| Crystal | Space group | System | Theory | Remark | Result |
|---|---|---|---|---|---|
| TaW2N3 | P-6m2, #187 | (11-20)-oriented surface, 5.8 Å film | DFT (PBE) | - | average nearest-neighbor distance 2.097 Å; slab thickness between the outermost nuclei 4.219 Å; minimum nearest-neighbour distance 2.047 Å |
| Sn4Se3S5 | Cm, #8 | two-dimensional crystal, 2 layers | PBE+D3(BJ) | doubtful | E_vac − E_VBM 6.27 eV |